We ran r²SCAN+rVV10 on a near-interface Ga dangling bond with three N back-bonds at SiO₂ on both polar faces of Al₀.₂₅Ga₀.₇₅N (0.6 Å into the Al0.25Ga0.75N from interface 1, the metal face, (0001), of Al0.25Ga0.75N against SiO2, total charge 0, reaction: Ga• + H2O → Ga-OH + H) (remark: one path at one site in one model; the released atom ends up bonded, not free; not checked against measurements) and found that its formation energy of the initial state from the neutral dangling bond and gas-phase H₂O is -2.45 eV. When a Si dangling bond (backed by two Si and one O) near the interface of HfSiO4 on Si(001) (0.7 Å into the Si from interface 1, the upper (001) face of Si against HfSiO4, total charge 0, reaction: Si• + H2O → Si-OH + H) is calculated with LC-ωPBE (remark: one path at one site in one model; the start was held apart, and is no minimum; the released atom ends up bonded, not free; the path dips below its start; not checked against measurements), the formation energy of the initial state from the neutral dangling bond and gas-phase H₂O is 0.60 eV. When a near-interface Si dangling bond with two C and one N back-bonds at nitrided SiO₂ on 4H-SiC(11-20) (0.6 Å into the 4H-SiC from interface 1, total charge 0, reaction: Si• + H2O → Si-OH + H) is calculated with HSE06 (remark: one path at one site in one model; the bonds that change differ from those named; the reactants have a lower arrangement; not checked against measurements), the formation energy of the initial state from the neutral dangling bond and gas-phase H₂O is 0.05 eV.